Calculated properties

Q: What does r²SCAN+rVV10 give for KRuBr5 [P-1]?
A: The mean Bader charge (K) is 0.86 e, the mean Bader charge (Ru) is 1.07 e and the mean Bader charge (Br) is -0.39 e.

Q: What does DFT (r2SCAN) give for cubic VMnCoGe [F-43m]?
A: The formation energy is -0.2 eV/atom.

Task: estimate the DFT (r2SCAN) result for tetragonal V4WIr5 [P4/mmm].
Answer: net spin moment (with spin-orbit coupling) 1.96 μB per formula unit

Q: What does r²SCAN+rVV10 give for orthorhombic Ba2GaTiTe5 [Cmc2_1]?
A: The field gradient Vzz (Ga) is -3.80 ×10²¹ V/m², the field gradient's asymmetry (Ga) is 0.60, the quadrupole coupling size (Ga) is 15.7 MHz, the highest NQR line (Ga) is 8.32 MHz, the field gradient Vzz (Ti) is 5.96 ×10²¹ V/m² and the field gradient's asymmetry (Ti) is 0.20.

Task: estimate the DFT (r2SCAN) result for monoclinic RbInP2O7 [P2_1/c].
Answer: electrons per atom (filled shells, P 3p) 1.1, band centre from the valence band top (filled shells, P 3p) -5.03 eV, electrons per atom (filled shells, O 2p) 5.0 and band centre from the valence band top (filled shells, O 2p) -2.60 eV

Task: estimate the r²SCAN+rVV10 result for monoclinic C13H8O3S [C2/c].
Answer: computed least direct gap 2.90 eV

Q: What does DFT (r2SCAN) give for Sc2Co3Al [R-3m]?
A: The mean Bader basin volume (Sc) is 11.1 Å³, the mean Bader basin volume (Co) is 18.1 Å³ and the mean Bader basin volume (Al) is 11.4 Å³.

Task: estimate the DFT (r2SCAN) result for Na2Sb(SO4)F3 [Cmce].
Answer: electrons per atom (filled shells, Sb 5s) 1.7, band centre from the valence band top (filled shells, Sb 5s) -5.38 eV, electrons per atom (filled shells, Sb 5p) 1.2, band centre from the valence band top (filled shells, Sb 5p) -3.96 eV, electrons per atom (filled shells, S 3p) 1.2 and band centre from the valence band top (filled shells, S 3p) -6.13 eV